DFT results

SCAN run on Ir3Ga2Al in P4/mmm, ε_biax = +0.75% in the (001) plane (remark: doubtful: the average over energy may be far from the value at the Fermi level itself, and can even change the other way) finished: density of states within about 0.2 eV of the Fermi energy = 0.423 states/eV per atom
r²SCAN+rVV10 run on Zr3ZnC in Pm-3m finished: density of states within about 0.2 eV of the Fermi energy = 0.463 states/eV per atom
DFT-LDA run on RuPt2Li in P4/mmm finished: density of states within about 0.2 eV of the Fermi energy = 0.940 states/eV per atom, Fermi velocity averaged over the Fermi surface = 3.796 10⁵ m/s
DFT-LDA run on Ti2RhPtGa2 in P-6m2 finished: density of states within about 0.2 eV of the Fermi energy = 0.541 states/eV per atom
DFT (PBEsol) run on Ta2NbHfN4 in Pmm2 finished: density of states within about 0.2 eV of the Fermi energy = 0.403 states/eV per atom, Voigt–Reuss–Hill shear modulus = 214.4 GPa, VRH Young's modulus = 526.8 GPa, Poisson's ratio from the Hill-averaged bulk and shear moduli = 0.229, polycrystalline longitudinal sound velocity = 6.806 km s⁻¹, transverse wave speed cT in a polycrystalline solid = 4.037 km s⁻¹
DFT (PBEsol) run on Hf2TiCN2 in Imm2 finished: density of states within about 0.2 eV of the Fermi energy = 0.313 states/eV per atom, Voigt–Reuss–Hill shear modulus = 185.3 GPa, VRH Young's modulus = 452.1 GPa, direction-averaged Drude plasma frequency = 6.320 eV, orientation-averaged ρλ product = 9.296 10⁻¹⁶ Ω m², Poisson's ratio from the Hill-averaged bulk and shear moduli = 0.220
DFT (PBEsol) run on NbMoCo6 in P4/mmm finished: density of states within about 0.2 eV of the Fermi energy = 1.025 states/eV per atom, spin polarisation in the vicinity of the Fermi level = -15.08 %, Voigt–Reuss–Hill shear modulus = 121.2 GPa, VRH Young's modulus = 313.8 GPa, elastic stiffness constant C11 = 354.8 GPa, elastic stiffness constant C12 = 211.2 GPa
r²SCAN+SOC run on NbTiCN in R3m, at 7.5 GPa finished: density of states within about 0.2 eV of the Fermi energy = 0.330 states/eV per atom
DFT (r2SCAN) run on Mo2Ge in P4/nmm finished: density of states within about 0.2 eV of the Fermi energy = 0.745 states/eV per atom
DFT (r2SCAN) run on TaCu in Pnma, in the TaIr lattice finished: density of states within about 0.2 eV of the Fermi energy = 0.813 states/eV per atom
DFT (r2SCAN) run on Ir2PtNi in I-4m2, +1.5% biaxial strain in the (001) plane finished: density of states within about 0.2 eV of the Fermi energy = 1.172 states/eV per atom, Fermi velocity averaged over the Fermi surface = 3.402 10⁵ m/s, E(ε) − E(0) = 9.076 meV atom⁻¹, average in-plane stress (tensile positive) = 6.733 GPa
DFT (PBEsol) run on Y2ZnIn in P4/mmm, +2.4% [001] uniaxial strain finished: density of states within about 0.2 eV of the Fermi energy = 0.759 states/eV per atom, Fermi velocity averaged over the Fermi surface = 3.116 10⁵ m/s, E(ε) − E(0) = 1.851 meV atom⁻¹, tension-positive uniaxial stress = 1.100 GPa
hybrid DFT (HSE06) run on Ba2Hg3Ga in Pmm2 (remark: doubtful) finished: density of states within about 0.2 eV of the Fermi energy = 0.454 states/eV per atom
DFT (r2SCAN) run on WRu5N3 in P3m1 finished: density of states within about 0.2 eV of the Fermi energy = 0.980 states/eV per atom
DFT-LDA run on Mg2PtZn in P4/mmm finished: density of states within about 0.2 eV of the Fermi energy = 0.301 states/eV per atom
r²SCAN+SOC run on HfNbSi2CGe3 in Cm finished: density of states within about 0.2 eV of the Fermi energy = 0.319 states/eV per atom
WC run on InBi in P4/nmm, +1.5% shear strain between [100] and [001] finished: density of states within about 0.2 eV of the Fermi energy = 0.274 states/eV per atom, Fermi velocity averaged over the Fermi surface = 6.533 10⁵ m/s
MS2 run on Ti4PdAg3 in P4/mmm, in the Sc4PdAg3 lattice finished: density of states within about 0.2 eV of the Fermi energy = 0.864 states/eV per atom, spin polarisation in the vicinity of the Fermi level = 8.05 %, largest local magnetic moment (spin contribution) = 1.122 μB
r²SCAN+SOC run on ZnIn2 in I4/mcm, in the AgIn2 lattice finished: density of states within about 0.2 eV of the Fermi energy = 0.361 states/eV per atom
hybrid DFT (HSE06) run on Rh2Cu3 in R-3m, ε_biax = +0.5% in the (0001) plane finished: density of states within about 0.2 eV of the Fermi energy = 0.584 states/eV per atom, E(ε) − E(0) = 0.669 meV atom⁻¹, average in-plane stress (tensile positive) = 1.676 GPa
DFT (r2SCAN) run on Ni2AgIn in P4/mmm finished: density of states within about 0.2 eV of the Fermi energy = 0.297 states/eV per atom
hybrid DFT (HSE06) run on LiCu3 in Pm-3m, +3.6% shear deformation between [110] and [001] (remark: doubtful) finished: density of states within about 0.2 eV of the Fermi energy = 0.305 states/eV per atom, Fermi velocity averaged over the Fermi surface = 9.085 10⁵ m/s
WC run on Heusler Co2FeSn finished: density of states within about 0.2 eV of the Fermi energy = 1.319 states/eV per atom, Fermi velocity averaged over the Fermi surface = 1.886 10⁵ m/s, spin polarisation in the vicinity of the Fermi level = -72.52 %, largest local magnetic moment (spin contribution) = 2.916 μB
DFT (PBEsol) run on VRu3 in P6_3/mmc finished: density of states within about 0.2 eV of the Fermi energy = 1.355 states/eV per atom